Calculations on zinc-blende scandium mononitride with PET-MAD-S 1.6 (machine-learned potential) yield a shear modulus (Hill average) of 46.93 GPa, a Young's modulus (Hill average) of 126.2 GPa, an elastic constant C11 of 167.4 GPa, an elastic constant C12 of 119.7 GPa, an elastic constant C44 of 73.66 GPa and a Poisson's ratio (Hill average) of 0.345.